r2SCAN+rVV10 run on α-cristobalite SiO2(101) with a single-silanol density of 4.9 nm⁻², gain peak (mostly the O-H stretch of weakly hydrogen-bonded OH bonded to Si) in the infrared difference spectrum (after less before, reacting groups only, field normal to the surface, 20 cm-1 line width) of the step Mo(CO)6 → Mo(CO)5* + CO, 1.6 nm² cell (remark: such values missed their lab check in r2SCAN+rVV10; the product may have lower forms) finished: harmonic normal-mode frequency = 3807 cm⁻¹
r2SCAN ΔSCF on r2SCAN+rVV10 geometries run on amorphous HfO2 with 6.7 F per nm², C atom (bonded to O and 2 C; one of 2 alike) of intact adsorbed acetylacetone (enol), coverage 0.84 per nm² (remark: its lab check passed, but had no case like this; one small patch, and a learned potential made the glass; the surface is metastable, as it has a lower form; less sure, as electrons probably drifted into a level that the hole pulls down) finished: EB(C 1s) (adsorbate-free surface E_vac = 0, calibrated to one experimental line) = 293.61 eV